Simulation summary

CCHCCHO* + O* -> CCHCCO* + OH* on Ru (10-11) | rev-vdW-DF2 (remark: not checked against measurements) | energy change of the surface reaction, each species adsorbed on its own 0.51 eV